{"compound": "monoclinic Na2Sn(C2O4)2", "space_group": "#15", "method": "r2SCAN", "incompressibility [GPa]": 27}
{"compound": "SrPdIn", "space_group": "Pnma", "system": "(112) surface", "method": "r2SCAN", "vacuum work function [eV]": 3.22}
{"compound": "tetragonal La6Ir3Sn", "space_group": "#140", "method": "r2SCAN", "average volume per atom [Å3/atom]": 28.1}
{"compound": "rhombohedral ZnScGaO4", "space_group": "#160", "method": "r2SCAN", "r2SCAN Boltzmann-transport lattice thermal conductivity κ_l along the best-conducting direction at 300 K [W/mK]": 16.94}
{"compound": "cubic Sc3Al5O12", "space_group": "#230", "method": "r2SCAN0", "remark": "without LO-TO splitting", "maximum zone-center phonon frequency (no LO-TO splitting) [cm^-1]": 953}
{"compound": "tetragonal Rb2V3O8", "space_group": "#100", "method": "HSE06, on the structure from r2SCAN+U", "high-frequency dielectric constant": 3.10}
{"compound": "rhombohedral lead metagermanate", "space_group": "#148", "method": "r2SCAN+rVV10", "r2SCAN Boltzmann-transport lattice thermal conductivity κ_l along the best-conducting direction at 300 K [W/mK]": 15.93}
{"compound": "monoclinic TlAsO2", "space_group": "#9", "method": "r2SCAN+rVV10", "layer exfoliation energy [meV/Å^2]": 20.2}